Computed values

Cs₂SnBr₃I₃ [No. 42], +1.2% biaxial strain in the (100) plane; DFT-PBE; E_strain 0.383 meV/atom; direction-averaged in-plane stress σ_ip (positive for tension) 0.113 GPa
lanthanum scandate [No. 140]; DFT-PBE (remark: without LO-TO splitting); highest phonon wavenumber at q = 0 (without LO–TO splitting) 716 cm⁻¹